When KTlAu₄Nb₂S₈ (space group No. 6) is calculated with DFT-PBEsol, the lowest optical phonon at the zone centre (negative if imaginary) is -31.02 cm⁻¹, the mean electronic relative permittivity is 6.963 and the long-wavelength refractive index (mean over directions) is 2.639.
When Ba₃CaSi₈ (space group No. 155) is calculated with DFT (r2SCAN), the formation energy is -0.42 eV/atom.
When TiNbSiC (space group P-3m1) is calculated with hybrid DFT (HSE06), the volume is 13.2 Å³/atom.
We ran EAM (force field) on Ta₃Fe (space group No. 123) (remark: doubtful: it relaxed to a cell whose proportions differ from the given one's by over 8%) and found that its lowest optical phonon at the zone centre (negative if imaginary) is 98.32 cm⁻¹.